Computed values

| formula | symmetry | system | theory | E_vac − E_F [eV] |
|---|---|---|---|---|
| Rh3In2S2 shandite(0001) | - | S termination above Rh3In | DFT (r2SCAN) | 5.49 |
| YPdSi2(210) | Pnma, orthorhombic | Pd termination above Si | DFT (r2SCAN) | 4.14 |
| SrPdCuAl(0001) | R3m, rhombohedral | Cu termination above Al | DFT (r2SCAN) | 4.54 |
| Pd3Te4 | C2/m | (001) surface, ending in Pd over Te | DFT (r2SCAN) | 4.65 |
| Ca2Pt7AlP3(101) | I-4m2, tetragonal | a half-occupied layer of Ca termination above Pt, Al, Pt, Ca and P | DFT (r2SCAN) | 3.47 |
| EuPt4In(111) | F-43m, cubic | a half-occupied layer of In termination above Pt | DFT (r2SCAN) | 3.89 |
| SrBe13(100) | Fm-3c, cubic | a half-occupied layer of Sr termination above 2 Be | DFT (r2SCAN) | 2.93 |
| LaRhP(101) | I41md, tetragonal | La termination above P | DFT (r2SCAN) | 2.43 |
| Mo2GaC MAX phase | P63/mmc | (10-11) surface, ending in Mo over C | DFT (r2SCAN) | 3.85 |
| Ru2Al3(001) | I4/mmm, tetragonal | Al termination above Ru | DFT (r2SCAN) | 3.28 |
| Y9Al3O2(10-11) | P-3m1, trigonal | Y3Al3 termination above Y6O2 | DFT (r2SCAN) | 2.78 |
| Pt3Cd(110) | Cmmm, orthorhombic | 2 Pt termination above PtCd | DFT (r2SCAN) | 5.50 |
| BaP2(10-1) | P21/c, monoclinic | a half-occupied layer of Ba termination above Ba and P | r2SCAN+rVV10 | 3.19 |
| SmRuSi | P4/nmm | (001) surface, ending in Sm over Si | DFT (r2SCAN) | 2.58 |
| Co3Ni4(101) | I4/mmm, tetragonal | Ni termination above Co, Ni, Co, Ni and Co | DFT (r2SCAN) | 4.38 |
| Fe6Al2B(11-20) | P-62m, hexagonal | 2 Fe termination above Al2B | DFT (r2SCAN) | 3.93 |
| ZrVSi | P4/nmm | (100) surface, ending in ZrVSi over ZrVSi | DFT (r2SCAN) | 3.83 |
| Ti3CO3(100) | P21/m, monoclinic | TiO2 termination above Ti | DFT (r2SCAN) | 3.57 |
| Y4CN(110) | Imma, orthorhombic | Y4CN termination above Y4CN | DFT (r2SCAN) | 2.64 |
| MnCoGa2(100) | P4/mmm, tetragonal | Co (out of MnCo) termination above 2 Ga | DFT (r2SCAN) | 4.23 |
| Sr2Zn4Ga3Sn | P-4m2 | (001) surface, ending in Zn over GaSn | DFT (r2SCAN) | 3.76 |
| FeGeAsO | P4/nmm | (001) surface, ending in Fe2O2 over As | r2SCAN+rVV10 | 3.88 |
| ZrTi3Sb4(11-20) | R3, rhombohedral | a half-occupied layer of Sb termination above TiSb | DFT (r2SCAN) | 4.37 |
| TbCu4Al8(101) | I4/mmm, tetragonal | Al termination above Cu2Al2 | DFT (r2SCAN) | 4.32 |